Computed values

Crystal, Symmetry, Theory, Remark, Formation energy [eV/atom], experimental value
V-Pt compound V5Pt, "Cmmm, no. 65", MACE-MPA-0 (machine-learned potential), -, -0.26, -
NbNiB (niobium nickel boride), "P-62m, no. 189", MS1, doubtful: it includes the strain energy of another functional's geometry, -0.50, -
ZrGeTe, "P4/nmm, no. 129", hybrid DFT (HSE06), -, -0.92, -
CdZrSeO6, "P312, no. 149", DFT (LDA), -, -1.76, -
Zr4TiVN6 (zirconium titanium vanadium nitride), "P3m1, no. 156", hybrid DFT (HSE06), doubtful: it includes the strain energy of another functional's geometry, -1.65, -
cubic MgSiO3 perovskite, -, hybrid DFT (HSE06), -, -2.47, "Mg2Si2O6 (enstatite, Pbca): formation enthalpy -3089.4 kJ/mol (298 K)"
AgSc2AsSe2, "I-4m2, no. 119", PET-OMat-S (machine-learned potential), -, -0.94, -
Sr-Ag-In compound Sr2Ag3In, "Cm, no. 8", PET-OMat-S (machine-learned potential), -, -0.34, -
Hf-Cu-Ga compound Hf2Cu3Ga, "R-3m, no. 166", PET-OMat-S (machine-learned potential), -, -0.22, -
ZrSn2CuN (zirconium tin copper nitride), "P4/mmm, no. 123", mBEEF, -, 0.10, -
Ru2Si3 (ruthenium silicide), "P-3m1, no. 164", DFT (r2SCAN), -, -0.39, -
Ti-Cu-Pd compound Ti2CuPd5, "I4/mmm, no. 139", hybrid DFT (HSE06), -, -0.65, -